First-principles data

compound & space group & system & functional & result \\
\hline
W4STe7 & P3m1 & I substituting for Te (site 1 of 7), 1 in 28 & r2SCAN+rVV10 & lattice constant a 3.493 Å; lattice constant c 27.89 Å; mean distance from the doped site to its 3 nearest neighbours 2.760 Å; change in volume per atom -0.114 % \\
ZnAlSbTe(11-20) surface & R3m & 4.3 Å thick & DFT-PBEsol & surface energy 0.4 J/m2 \\
BaIrIn$_2$ intermetallic & Cmcm & (001) surface, 8.1 Å thick & hybrid DFT (HSE06) & density of states within about 0.2 eV of the Fermi level 0.545 states/eV per atom \\
LaSc$_2$Ni intermetallic & P4/mmm & (110) surface, 9.2 Å thick & hybrid DFT (HSE06) & computed band gap 0.0 eV \\